Computed values

formula  space group  system  observed  theory  result
ReScC₂  Pnma  -  -  r²SCAN  ρ 9.35 g cm⁻³; decomposition energy (negative if stable) 105 meV/atom; cohesion energy 7.04 eV/atom; DOS at EF 0.13 per eV per atom
ordered Mg₀.₅Zn₀.₅  Pm-3m  -  -  r²SCAN  ρ 4.29 g cm⁻³; decomposition energy (negative if stable) 55 meV/atom; cohesion energy 1.66 eV/atom; DOS at EF 0.29 per eV per atom
vacancy-ordered double perovskite PdRb₂Br₆  -  -  -  r²SCAN  ρ 4.35 g cm⁻³; decomposition energy (negative if stable) -75 meV/atom; cohesion energy 2.66 eV/atom
NaCN  Imm2  -  NaCN (cubic, Fm-3m): density 1.596 g/cm³ (293 K)  r²SCAN  ρ 1.71 g cm⁻³; decomposition energy (negative if stable) 196 meV/atom; cohesion energy 4.78 eV/atom
RuSi4P4  P1  -  -  r²SCAN  ρ 3.70 g cm⁻³; decomposition energy (negative if stable) -76 meV/atom; cohesion energy 4.69 eV/atom
MnPbK₂Se₄  I-42m  -  -  r²SCAN  ρ 4.75 g cm⁻³; decomposition energy (negative if stable) 79 meV/atom; cohesion energy 3.16 eV/atom
Mo2CrSi6  Fmmm  -  -  r²SCAN  ρ 5.92 g cm⁻³; decomposition energy (negative if stable) 28 meV/atom; cohesion energy 5.13 eV/atom; DOS at EF 0.07 per eV per atom
CrSe  P4/nmm  -  CrSe (P63/mmc): density 6.1 g/cm³  PBEsol  ρ 5.88 g cm⁻³; DOS at EF 0.67 per eV per atom
(POCl3)(Cl2)  Cm  -  -  r2SCAN+D4  ρ 1.90 g cm⁻³; decomposition energy (negative if stable) 24 meV/atom
Bi₄Au₃La₃  I-43d  -  -  r²SCAN  ρ 10.90 g cm⁻³; decomposition energy (negative if stable) -78 meV/atom; cohesion energy 4.06 eV/atom
ZnTeO3  Pnma  -  ZnTeO3 (Pbca): density 5.31 g/cm³ (experimental, not X-ray density)  r²SCAN  ρ 6.54 g cm⁻³; cohesion energy 3.71 eV/atom
VBeCsO₄  F-43m  -  -  r2SCAN+rVV10  ρ 3.74 g cm⁻³; decomposition energy (negative if stable) 8 meV/atom; cohesion energy 5.72 eV/atom
Mo₃AuSeI₅  P-1  no spin  -  r²SCAN  ρ 5.37 g cm⁻³; cohesion energy 3.34 eV/atom
Co₂KF₆  P312  -  -  r2SCAN+U  ρ 3.26 g cm⁻³; decomposition energy (negative if stable) 34 meV/atom
IrW₅C₄  R-3m  -  -  r²SCAN  ρ 16.90 g cm⁻³; decomposition energy (negative if stable) 73 meV/atom; cohesion energy 7.87 eV/atom; DOS at EF 0.20 per eV per atom
Nb₂CS₂  P-3m1  -  -  PBE  ρ 4.90 g cm⁻³; decomposition energy (negative if stable) 12 meV/atom; cohesion energy 6.50 eV/atom; DOS at EF 0.29 per eV per atom
FeHfSi₂  Immm  -  -  r²SCAN  ρ 8.63 g cm⁻³; decomposition energy (negative if stable) 2 meV/atom; cohesion energy 5.67 eV/atom; DOS at EF 0.40 per eV per atom
Zn₂CoMn  I4/mmm  -  -  r²SCAN  ρ 7.97 g cm⁻³; cohesion energy 2.86 eV/atom; DOS at EF 0.283 per eV per atom
FeF₂  P2/m  -  FeF2 (rutile, P42/mnm): density 4.28 g/cm³  r2SCAN+U+rVV10  ρ 4.28 g cm⁻³; decomposition energy (negative if stable) 59 meV/atom
Sn₂BaS₅  P1  -  Sn2BaS5 (orthorhombic): density 4.407 g/cm³ (single crystal, X-ray diffraction)  r2SCAN+rVV10  ρ 4.03 g cm⁻³; cohesion energy 4.01 eV/atom
GaTaO4  I41/a  -  -  r²SCAN  ρ 8.74 g cm⁻³; decomposition energy (negative if stable) 30 meV/atom; cohesion energy 6.35 eV/atom
Zr5GaSb3  Cmcm  -  -  r²SCAN  ρ 7.61 g cm⁻³; decomposition energy (negative if stable) 119 meV/atom; cohesion energy 5.08 eV/atom; DOS at EF 0.35 per eV per atom
Li₅Cu₂O₁₃  P1  -  -  PBE  ρ 2.81 g cm⁻³; decomposition energy (negative if stable) 76 meV/atom; cohesion energy 3.60 eV/atom; DOS at EF 0.35 per eV per atom
VMgAc₂O₆  Pmna  -  -  PBE+U  ρ 8.08 g cm⁻³